Within HSE06, Rb₃H₃O [No. 10] is found to have a calculated least direct gap of 4.52 eV.